Calculated properties

Calculations on an inhibitor layer of (dimethylamino)dimethyl(octyl)silane (bound by SiMe2(nOct)(NMe2) → SiC12H28N* + ½ H2) on bare TiN(100) (1.78 nm² cell, 0.6 molecules per nm²) with r²SCAN+rVV10 (remark: this layer may not form) yield a mean length of the C-Ti bonds to the surface of 2.25 Å, a mean length of the N-Ti bonds to the surface of 2.41 Å, a mean Bader charge of a molecule's largest adsorbed fragment of -0.66 e and a change in the cell's dipole moment from the uninhibited surface (positive if its positive end points outward) of 0.23 e Å.